Simulation summary

Calculations on CdMg3STe3 [R3m] with r2SCAN meta-GGA yield a lowest optical phonon at the zone centre (negative if imaginary) of 51.04 cm⁻¹.